Within r2SCAN, Ta8Co (space group I4/mmm) is found to have a density of 16.1 g/cm³.
Within r2SCAN+U, Mo2P4O15 (space group P21/c) is found to have a density of 3.13 g/cm³.
MgGeSe3 (space group P21/m) was studied in r2SCAN+rVV10, where its density equals 4.27 g/cm³.
ScAgZn6 (space group P-6m2) was studied in r2SCAN (remark: elastically unstable), where its density equals 7.23 g/cm³.
Within r2SCAN, Sr4ZnRe2O12 (space group R-3m) is found to have a density of 6.83 g/cm³.
GdCo2Ge2 (space group I4/mmm) was studied in r2SCAN, where its density equals 8.88 g/cm³.
Within r2SCAN, Mg8CoSn2 (space group C2/m) is found to have a density of 3.47 g/cm³.
MgAlVS4 (space group Imma) was studied in r2SCAN, where its density equals 2.87 g/cm³.
Within r2SCAN, Sr3Sc2IrO9 (space group P-3m1) is found to have a density of 5.82 g/cm³.
Within r2SCAN+U, BaW2O6 (space group C2/m) is found to have a density of 7.08 g/cm³.
CuGaOS (space group P21/c) was studied in r2SCAN, where its density equals 4.49 g/cm³.
Within r2SCAN+rVV10, Ba2GeAsP (space group P21/m) is found to have a density of 4.92 g/cm³.
Fe5Ge3O12 (space group Fdd2) was studied in r2SCAN+U, where its density equals 5.11 g/cm³.
Within r2SCAN, BiBO3 (space group P2/c) is found to have a density of 6.86 g/cm³.
Li3(N2H4)(BH4)3 (space group P21) was studied in r2SCAN, where its density equals 0.82 g/cm³.
NiPd3Au4 (space group I4/mmm) was studied in r2SCAN, where its density equals 15.3 g/cm³.
Ba(NH3)2(BH4)2 (space group Pnc2) was studied in r2SCAN+rVV10, where its density equals 1.84 g/cm³.
SrNi4Si6 (space group I-42m) was studied in r2SCAN, where its density equals 5.11 g/cm³.
Within r2SCAN, CaLa5Zn3 (space group P63/mcm) is found to have a density of 5.85 g/cm³.
SnGeO3 (space group R-3) was studied in r2SCAN, where its density equals 4.76 g/cm³.
Within r2SCAN, MgTi4Rh5 (space group P4/mmm) (remark: elastically unstable) is found to have a density of 8.20 g/cm³.
Within r2SCAN, Bi2OSe2 (space group Ibam) is found to have a density of 8.12 g/cm³.
Within r2SCAN, Y4RuPt (space group C2/c) is found to have a density of 7.04 g/cm³.
spinel Yb2MgS4 was studied in r2SCAN, where its density equals 4.96 g/cm³.
Within r2SCAN, CaMgAg2Au4 (space group R-3m) (remark: elastically unstable) is found to have a density of 11.7 g/cm³.
NaBa4Ga2B8O18Br3 (space group P42nm) was studied in r2SCAN, where its density equals 4.25 g/cm³.
Within r2SCAN, Fe7GaAl4 (space group P-3m1) is found to have a density of 6.27 g/cm³.
NiPtCuIn (space group F-43m) was studied in r2SCAN (remark: elastically unstable), where its density equals 12.5 g/cm³.
Within r2SCAN+U, CoGaTeO6 (space group C2/c) is found to have a density of 6.22 g/cm³.
Within r2SCAN, CsVOF4 (space group Pnma) is found to have a density of 3.77 g/cm³.
Nd3Rh4Ge13 (space group Pm-3n) was studied in r2SCAN, where its density equals 7.96 g/cm³.
Within r2SCAN, AgSb3S5 (space group C2/m) is found to have a density of 4.94 g/cm³.